Task: estimate the r2SCAN result for a neutral Nb-on-Ir antisite defect (Nb_Ir) in Ir2Nb5Ta [P-4m2] (supercell of 32 atoms).
Answer: avg. 1NN radial relaxation around the defect (+ outward, − inward) 0.021 Å and largest displacement magnitude among host-lattice atoms 0.027 Å